Calculated properties

We ran r2SCAN on the (101) facet of Ga2SiSe (I-42d, no. 122) (half a layer of Ga termination above Se) and found that its empty surface states below conduction bottom is 0.26 eV and its tensile surface stress averaged over directions is 1.0 N/m.
We ran r2SCAN with HSE06 band edges on a Ca vacancy (V_Ca) in CaMg3GeN4 (Cm, no. 8) and found that its emission width at 300 K (electron capture at charge -1) is 0.42 eV.
We ran r2SCAN on the vacancy-Se pair (V_Mo–Se_S) in 2H-moly disulfide (P6_3/mmc, no. 194) (remark: Se_S–v_Mo(-3) may not be converged; v_Mo(-3) may not be converged) and found that its binding energy (positive if they attract) (Se_S(0) + v_Mo(-3) → Se_S–v_Mo(-3)) is 0.16 eV.
We ran r2SCAN on the (100) facet of Zr3S (Cmcm, no. 63) (Zr3S termination above Zr3S) and found that its surface energy is 1.72 J/m2.
We ran HSE06 on the (111) surface of SrCa5O6 (C2/m) (ending in Ca2O2 over Ca2O2, from the bulk band edges) and found that its electron affinity is -0.08 eV.
We ran r2SCAN+U on Ca2CrNbO6 (P2_1/c, no. 14) and found that its volume is 11.5 Å³/atom.
We ran r2SCAN with HSE06 band edges on As vacancy in Ca4AsPO (I4mm) (in the growth that favours it most) (remark: further charges may be stable) and found that its formation energy with Fermi level in mid gap is 0.13 eV.
When the (10-11) facet of Sr3Se2S (P-3m1, no. 164) (half a layer of S termination above Sr, from the bulk band edges) is calculated with HSE06, the electron affinity is 2.29 eV.
We ran HSE06 on the (010) facet of β-potassium tetrafluoroargentate(II) (F termination above K, from the bulk band edges) and found that its ionization energy is 6.57 eV.
When the (110) facet of ZnBeS2 (Pna2_1, no. 33) (S termination above Be, from the bulk band edges) is calculated with HSE06, the electron affinity is 2.24 eV.
We ran r2SCAN on a random alloy of Pt0.867Ag0.133S (P42/mmc) and found that its mean nearest neighbour distances (Pt–S) is 2.33 Å and its mean nearest neighbour distances (Ag–S) is 2.45 Å.
When a random solid solution of Ta0.5Sc0.5B2 (P6/mmm, no. 191) is calculated with r2SCAN, the volume is 9.4 Å³/atom.
When the (10-12) facet of CsTa3O6(SeO3)2 (P-3m1, no. 164) (O termination above O and Se) is calculated with r2SCAN, the surface energy is 0.62 J/m2.
We ran r2SCAN on the (01-18) surface of smithsonite (ZnCO3) (R-3c) (ending in O over ZnCO) and found that its filled surface states above valence top is 0.54 eV and its tensile surface stress averaged over directions is 0.9 N/m.
When the (100) facet of Ni2FeO4 (Fd-3m, no. 227) (Fe termination above Ni2O4) is calculated with r2SCAN, the work function is 4.84 eV.
When the (100) facet of ordered GaAs0.875P0.125 (F-43m, no. 216) (half a layer of Ga termination above As3P, from the bulk band edges) is calculated with r2SCAN, the electron affinity is 3.72 eV.
We ran r2SCAN on a neutral O vacancy (V_O) in NASICON-type NaHf2(AsO4)3 (site 36f at 0.01 0.19 0.19, O-rich) and found that its formation energy is 2.92 eV.
When FeTi2(PO4)3 (R-3c, no. 167) is calculated with r2SCAN, the formation energy is -2.59 eV/atom.
When Mo migration by the interstitial mechanism in SiC (P63mc) (4H, charge +1, unpaired electrons: 1) is calculated with r2SCAN, the migration barrier (within the (0 0 1) plane) is 3.32 eV.
We ran r2SCAN+rVV10 with HSE06 band edges on F on Te's site in Ba2GeTe2Se2 (P21/m) (site 2e at 0.61 0.25 0.91) and found that its unpaired electrons (charge +1) is 0.00, its unpaired electrons (charge 0) is 1 and its unpaired electrons (charge -1) is 0.00.
We ran PBE0 on Be on Al's site next to Be on Al's site in wurtzite AlN (P63mc) and found that its binding energy (positive if they attract) (Be_Al(-1) + Be_Al(0) → Be_Al–Be_Al(-1)) is 0.28 eV and its binding energy (positive if they attract) (Be_Al(-1) + Be_Al(-1) → Be_Al–Be_Al(-2)) is -0.60 eV.
We ran r2SCAN with HSE06 band edges on a Sr-on-In antisite defect (Sr_In) in Sr2InNbO6 (P2_1/c, no. 14) (remark: further charges may be stable) and found that its zero phonon line (electron capture at charge 0) is 4.21 eV, its relaxation energy (electron capture at charge 0) is 1.49 eV, its mean phonon energy (electron capture at charge 0) is 54 meV, its lower bound on the Huang Rhys factor (electron capture at charge 0) is 27.5, its classical barrier to nonradiative capture (electron capture at charge 0) is 1.25 eV and its emission peak if radiative (electron capture at charge 0) is 2.72 eV.
We ran r2SCAN with HSE06 band edges on cubic trihafnium tetranitride (I-43d, no. 220) and found that its p type limit above valence band is -0.03 eV and its n type limit below conduction band is 0.33 eV.
When S replacing O (S_O) in calcium dioxide (C2/c, no. 15) (in equilibrium with the phases into which the crystal would decompose) is calculated with r2SCAN with HSE06 band edges (remark: further charges may be stable), the formation energy with Fermi level at valence band top (charge +1) is 8.54 eV and the formation energy with Fermi level at valence band top (charge 0) is 9.61 eV.
We ran HSE06 on the (101) facet of GdZnAsO (P4/nmm, no. 129) (Gd termination above ZnO, from the bulk band edges) and found that its ionization energy is 3.24 eV.
When an O vacancy (V_O) in orthorhombic perovskite lanthanum gallium oxide (site 8d at 0.23 0.54 0.73) is calculated with DD-RSH-CAM (remark: further charges may be stable), the transition level above valence band (+2/+1) is 3.94 eV, the transition level below conduction band (+2/+1) is 2.53 eV, the transition level above valence band (+1/0) is 4.17 eV, the transition level below conduction band (+1/0) is 2.31 eV, the transition level above valence band (0/-2) is 6.01 eV and the transition level below conduction band (0/-2) is 0.46 eV.
We ran r2SCAN+rVV10 on the (101) facet of V3(P2S6)2 (C2, no. 5) (2 P termination above 2 S) and found that its outer atoms move out from slab middle (P) is 0.35 Å.
When Mg replacing Cu (Mg_Cu) in Cu2B2SeS3 (C2, no. 5) (in the growth that favours it most) is calculated with r2SCAN with HSE06 band edges, the formation energy with Fermi level at valence band top (charge +1) is 0.46 eV and the formation energy with Fermi level at valence band top (charge -1) is 4.72 eV.
We ran r2SCAN on the (0001) facet of Ca3Cu2Zn2As4 (P-3m1, no. 164) (Zn termination above As) and found that its outer atoms move out from slab middle (Zn) is -0.26 Å.
When a single aluminum impurity atom in D019 Fe3Sn (P6_3/mmc, no. 194) is calculated with r2SCAN (remark: it replaces Sn; with a chemical potential of 0.0 eV for the replaced atom), the heat of solution from its element is -0.62 eV.
When the tin–strontium anti-site defect pair in distrontium stannate (P4_2/ncm, no. 138) (charge: 0) is calculated with r2SCAN, the energy to exchange two nearby atoms is 4.30 eV.
When the (100) facet of barium trisulfide (P-42_1m, no. 113) (S termination above BaS, from the bulk band edges) is calculated with r2SCAN+rVV10, the electron affinity is 3.76 eV.